DFT results

| formula | space group | system | theory | result |
|---|---|---|---|---|
| CrLiCs$_{2}$H$_{6}$ | P-3m1, No. 164 | - | PBEsol+SOC | mean electron mass 1.43 m_e |
| SnCdCu$_{2}$S$_{2}$Se$_{2}$ | Amm2, No. 38 | - | r2SCAN | energy of formation -0.49 eV/atom |
| Cu$_{2}$Sr$_{2}$O$_{5}$ | Pbam, No. 55 | -1% [001] uniaxial strain | PET-OMAD-S (machine-learned potential) | volume 12.1 Å³/atom |
| AgPSe | Pnma, No. 62 | -1.6% (001) biaxial strain | MVS | density of states within about 0.4 eV of the Fermi level 0.089 states/eV per atom |
| Sn$_{2}$Co$_{3}$Sb | P4/mmm, No. 123 | - | r2SCAN | spin polarisation near the Fermi level 25.37 %; largest spin moment on one atom 1.300 μB |
| C$_{18}$H$_{19}$Br$_{2}$FeN$_{6}$O$_{3}$S$_{2}$ | Cc, No. 9 | - | rVV10 | Poisson's ratio (Hill average) 0.377 |
| Al$_{3}$PtRu$_{2}$ | P4/mmm, No. 123 | P = 20 GPa | PBEsol | volume 12.4 Å³/atom |
| AlInTi$_{2}$ | P4/mmm, No. 123 | - | r2SCAN | lattice constant a 2.895 Å; lattice constant c 8.342 Å; density 5.639 g/cm³; mean distance to the nearest neighbour 2.827 Å; shortest distance from In to its first shell of neighbours 2.895 Å; longest distance from In to its first shell of neighbours 3.045 Å |